Calculated properties

Task: estimate the GGA-PBE result for VCaSrO4 [I4mm] (+6.75% shear strain between [001] and [110]).
Answer: density of states within about 0.2 eV of the Fermi level 0.318 states/eV per atom, spin polarisation near the Fermi level 82.83 %, largest spin moment on one atom 0.619 μB, energy relative to the unstrained cell 12.69 meV/atom and shear stress 4.787 GPa

Task: estimate the GGA-PBE result for Pt2PAsSe6 [Cm] (on the lattice of Ni2PAsSe6).
Answer: density of states within about 0.2 eV of the Fermi level 0.512 states/eV per atom

Q: What does r²SCAN give for PbZnSSe [P-6m2] (remark: doubtful)?
A: The density of states within about 0.2 eV of the Fermi level is 0.281 states/eV per atom.

Q: What does revTPSS give for AlNi4Si [P-6m2] (on the lattice of Ni4InSi)?
A: The density of states within about 0.2 eV of the Fermi level is 0.613 states/eV per atom.

Q: What does GGA-PBEsol give for NiIrTi2Si4 [Pm]?
A: The density of states within about 0.2 eV of the Fermi level is 0.469 states/eV per atom.

Q: What does GGA-PBE give for Bi4SbO4I [C2/m]?
A: The density of states within about 0.2 eV of the Fermi level is 0.080 states/eV per atom.

Q: What does GGA-PBE give for fluorite-type Ga2Pt (-0.8% biaxial strain in the (001) plane)?
A: The density of states within about 0.2 eV of the Fermi level is 0.414 states/eV per atom, the mean Fermi velocity is 9.922 10⁵ m/s, the energy relative to the unstrained cell is 0.427 meV/atom and the mean in-plane stress, positive in tension is -0.564 GPa.

Task: estimate the WC+SOC result for PdAl2 [Fm-3m].
Answer: density of states within about 0.2 eV of the Fermi level 0.380 states/eV per atom and mean Fermi velocity 10.50 10⁵ m/s

Q: What does PW91 give for Ru2B3 [P6_3/mmc] (+1% biaxial strain in the (10-10) plane)?
A: The density of states within about 0.2 eV of the Fermi level is 0.220 states/eV per atom.

Task: estimate the GGA-PBE result for BiZn3 [I4/mmm].
Answer: density of states within about 0.2 eV of the Fermi level 0.318 states/eV per atom and mean Fermi velocity 12.49 10⁵ m/s

Task: estimate the revTPSS result for Nb2Ta2CN3 [P4/mmm] (at 8 GPa).
Answer: density of states within about 0.2 eV of the Fermi level 0.453 states/eV per atom

Q: What does GGA-PBE give for TiWO4 [Cmmm]?
A: The density of states within about 0.2 eV of the Fermi level is 0.629 states/eV per atom.